DFT results

1. formation of [SiH2]⁻ together with rearranged [NiPr2]⁺ by electron impact on SiH2(NiPr2)(g): B2GP-PLYP-D3(BJ)//ωB97X-D3(BJ) (remark: not checked against measurements) reaction threshold energy from thermochemistry at 0 K 7.03 eV
2. CBr⁺ + H + 2e⁻ channel in electron ionization of gaseous CHBr: CCSD(T)//ωB97X-D3(BJ) (remark: a ground state's spin is unsure; spin-contaminated) reaction threshold energy from thermochemistry at 0 K 12.00 eV
3. the gas-phase dissociative ionization e⁻ + CHClBrI → CHClBr + I⁺ + 2 e⁻: CCSD(T)//ωB97X-D3(BJ) reaction threshold energy from thermochemistry at 0 K 12.14 eV
4. electron-attachment-induced cleavage of vapor-phase V(O)H3 into neutral VH3 and the atomic oxygen anion: ωB97M-V//ωB97X-D3(BJ) (remark: not checked against measurements; unsure, as CCSD(T) disagrees) reaction threshold energy from thermochemistry at 0 K 4.33 eV
5. gas-phase dissociative ionization e⁻ + AlH(SMe) → Al(SMe)⁺ + H + 2 e⁻: CCSD(T)//ωB97X-D3(BJ) (remark: not checked against measurements) reaction threshold energy from thermochemistry at 0 K 10.08 eV
6. gas-phase ion-pair formation e⁻ + TeCl(NEtMe) → TeCl⁻ + NEtMe⁺ (rearranged) + e⁻: PBE0-D3(BJ)//ωB97X-D3(BJ) (remark: not checked against measurements) reaction threshold energy from thermochemistry at 0 K 4.91 eV
7. gas-phase reaction e + MoF3 → MoF2 + F⁺ + 2e: r2SCAN-D4//ωB97X-D3(BJ) (remark: not checked against measurements) reaction threshold energy from thermochemistry at 0 K 23.00 eV
8. gas-phase ion-pair formation e⁻ + SnF4(NHMe2) → SnF3(NHMe2)⁺ + F⁻ + e⁻: PBE0-D3(BJ)//ωB97X-D3(BJ) (remark: not checked against measurements) reaction threshold energy from thermochemistry at 0 K 8.78 eV
9. electron-induced dipolar dissociation (DD) of an isolated SnO molecule into Sn⁺ and O⁻: r2SCAN-D4//ωB97X-D3(BJ) (remark: not checked against measurements) reaction threshold energy from thermochemistry at 0 K 11.20 eV
10. electron-attachment-induced dissociation of gaseous MnF into F⁻ and a neutral manganese atom: B2GP-PLYP-D3(BJ)//ωB97X-D3(BJ) (remark: not checked against measurements) reaction threshold energy from thermochemistry at 0 K 1.15 eV
11. gas-phase dissociative electron attachment e⁻ + TiCp → Ti⁻ + Cp: CCSD(T)//ωB97X-D3(BJ) (remark: not checked against measurements; a ground state's spin is unsure) reaction threshold energy from thermochemistry at 0 K 3.70 eV
12. the gas-phase dissociative ionization e⁻ + Hf(NMe2)2 → Hf(NMe2)⁺ + NMe2 + 2 e⁻: ωB97M-V//ωB97X-D3(BJ) (remark: not checked against measurements) reaction threshold energy from thermochemistry at 0 K 9.78 eV